Computed values

1. uncoated rutile-phase TiO$_{2}$(110), ordered monolayer of the carboxylic acid C7H5F9O2 (R-COOH → RCOO* + H*, R = 1H,1H,2H,2H-perfluorohexyl, H* on a surface anion): optB88-vdW on rev-vdW-DF2 geometries (remark: not checked against measurements; sensitive to the slab's thickness; a small difference, which magnifies errors) reaction energy per additional molecule as coverage goes from 2.09 to 2.61 nm⁻² (negative if favourable) -2.5 eV
2. bare Nb(110), ordered monolayer of the phosphonic acid C18H39O3P (R-PO(OH)2 → RPO3H* + ½ H2, R = octadecyl): BEEF-vdW on rev-vdW-DF2 geometries (remark: not checked against measurements; a small difference, which magnifies errors) reaction energy per additional molecule as coverage goes from 3.72 to 4.34 nm⁻² (negative if favourable) -2.6 eV, reaction energy per additional molecule as coverage goes from 4.34 to 5.21 nm⁻² (negative if favourable) -2.9 eV
3. pristine (100) face of MgO, ordered monolayer of the sulfonic acid C10H5F17O3S (R-SO3H → RSO3* + H*, R = 1H,1H,2H,2H-perfluorodecyl, H* on a surface anion): rev-vdW-DF2 (remark: not checked against measurements; a small difference, which magnifies errors) reaction energy per additional molecule as coverage goes from 2.84 to 3.25 nm⁻² (negative if favourable) -2.6 eV, reaction energy per additional molecule as coverage goes from 3.25 to 3.79 nm⁻² (negative if favourable) -3.2 eV
4. pristine (0001) facet of Ti, ordered monolayer of the carboxylic acid C7H6O2 (R-COOH → RCOO* + ½ H2, R = phenyl): optB88-vdW on rev-vdW-DF2 geometries (remark: not checked against measurements; r2SCAN+rVV10's magnetism here may be an artefact; a small difference, which magnifies errors; at one density or more, a carboxylate has bent over, and binds through its carbon too; at one density or more, without spin, though the layer may be magnetic) reaction energy per additional molecule as coverage goes from 3.37 to 3.85 nm⁻² (negative if favourable) -4.9 eV, reaction energy per additional molecule as coverage goes from 3.85 to 4.49 nm⁻² (negative if favourable) -6.0 eV
5. hydrogen-terminated germanium (111) surface with a single hydrogen atom on every outermost germanium atom, ordered monolayer of the alkene C8H8 (Ge-H* + R-CH=CH2 → Ge-CH2CH2R*, R = phenyl): optB88-vdW on rev-vdW-DF2 geometries (remark: not checked against measurements; a small difference, which magnifies errors) reaction energy per additional molecule as coverage goes from 3.61 to 4.81 nm⁻² (negative if favourable) -1.3 eV
6. clean (1$\bar{1}$02) facet of α-phase Al$_{2}$O$_{3}$, ordered monolayer of the alcohol C18H38O (R-OH → RO* + H*, R = octadecyl, H* on a surface anion): r2SCAN+rVV10 on rev-vdW-DF2 geometries (remark: not checked against measurements; a small difference, which magnifies errors) reaction energy per additional molecule as coverage goes from 2.74 to 4.11 nm⁻² (negative if favourable) -3.9 eV
7. bare rutile SnO2(110), ordered monolayer of the thiol C11H22S (R-SH → RS* + H*, R = undec-10-enyl, H* on a surface anion): rev-vdW-DF2 (remark: not checked against measurements; sensitive to the slab's thickness; a small difference, which magnifies errors) reaction energy per additional molecule as coverage goes from 2.33 to 3.11 nm⁻² (negative if favourable) -2.2 eV, reaction energy per additional molecule as coverage goes from 3.11 to 4.66 nm⁻² (negative if favourable) -0.9 eV
8. bare monoclinic ZrO2(-111), ordered monolayer of the alcohol C4H10O (R-OH → RO* + H*, R = butyl, H* on a surface anion): rev-vdW-DF2 (remark: not checked against measurements; a small difference, which magnifies errors; at one density or more, protons moved, so the layer isn't quite the equation's product) reaction energy per additional molecule as coverage goes from 2.25 to 4.51 nm⁻² (negative if favourable) -1.3 eV
9. bare NiAl(110), ordered monolayer of the thiol C6H5F9S (R-SH → RS* + ½ H2, R = 1H,1H,2H,2H-perfluorohexyl): optB88-vdW on rev-vdW-DF2 geometries (remark: not checked against measurements; a small difference, which magnifies errors) reaction energy per additional molecule as coverage goes from 2.47 to 2.89 nm⁻² (negative if favourable) -1.8 eV, reaction energy per additional molecule as coverage goes from 2.89 to 3.46 nm⁻² (negative if favourable) -2.0 eV
10. pristine (110) facet of Ta, ordered monolayer of the thiol C7H8S (R-SH → RS* + ½ H2, R = benzyl): BEEF-vdW on rev-vdW-DF2 geometries (remark: not checked against measurements; a small difference, which magnifies errors; at one density or more, a packing with broken molecules is lower, so the layer may not last; at one density or more, a ring has leant over, and binds through its carbons) reaction energy per additional molecule as coverage goes from 3.72 to 4.35 nm⁻² (negative if favourable) -2.1 eV
11. pristine (110) face of RuAl, ordered monolayer of the phosphonic acid C7H9O3P (R-PO(OH)2 → RPO3H* + ½ H2, R = benzyl): BEEF-vdW on rev-vdW-DF2 geometries (remark: not checked against measurements; r2SCAN+rVV10's magnetism here may be an artefact; a small difference, which magnifies errors) reaction energy per additional molecule as coverage goes from 3.19 to 3.99 nm⁻² (negative if favourable) -1.9 eV
12. pristine (111) facet of Rh, ordered monolayer of the carboxylic acid C8H8O2 (R-COOH → RCOO* + ½ H2, R = benzyl): optB88-vdW on rev-vdW-DF2 geometries (remark: not checked against measurements; a small difference, which magnifies errors) reaction energy per additional molecule as coverage goes from 3.22 to 4.02 nm⁻² (negative if favourable) -1.7 eV, reaction energy per additional molecule as coverage goes from 4.02 to 4.60 nm⁻² (negative if favourable) 0.0 eV
13. bare Al(111), ordered monolayer of the phosphonic acid C6H6F9O3P (R-PO(OH)2 → RPO3H* + ½ H2, R = 1H,1H,2H,2H-perfluorohexyl): BEEF-vdW on rev-vdW-DF2 geometries (remark: not checked against measurements; a thicker slab binds a little more weakly; a small difference, which magnifies errors) reaction energy per additional molecule as coverage goes from 2.42 to 2.90 nm⁻² (negative if favourable) -2.3 eV, reaction energy per additional molecule as coverage goes from 2.90 to 3.63 nm⁻² (negative if favourable) -3.3 eV
14. bare monoclinic HfO$_{2}$(001) substrate, ordered monolayer of the thiol C6H5F9S (R-SH → RS* + H*, R = 1H,1H,2H,2H-perfluorohexyl, H* on a surface anion): r2SCAN+rVV10 on rev-vdW-DF2 geometries (remark: not checked against measurements; the surface may rebuild to a lower form; a small difference, which magnifies errors; at one density or more, includes a rearrangement of the surface) reaction energy per additional molecule as coverage goes from 1.90 to 2.53 nm⁻² (negative if favourable) -1.6 eV
15. bare Ni(111), ordered monolayer of the phosphonic acid C12H27O3P (R-PO(OH)2 → RPO3H* + ½ H2, R = dodecyl): optB88-vdW on rev-vdW-DF2 geometries (remark: not checked against measurements; a small difference, which magnifies errors) reaction energy per additional molecule as coverage goes from 3.21 to 3.85 nm⁻² (negative if favourable) -2.6 eV, reaction energy per additional molecule as coverage goes from 3.85 to 4.81 nm⁻² (negative if favourable) -3.3 eV
16. pristine (0001) facet of Ru, ordered monolayer of the alcohol C10H5F17O (R-OH → RO* + ½ H2, R = 1H,1H,2H,2H-perfluorodecyl): optB88-vdW on rev-vdW-DF2 geometries (remark: not checked against measurements; a small difference, which magnifies errors) reaction energy per additional molecule as coverage goes from 2.27 to 2.65 nm⁻² (negative if favourable) -3.4 eV, reaction energy per additional molecule as coverage goes from 2.65 to 3.17 nm⁻² (negative if favourable) -1.4 eV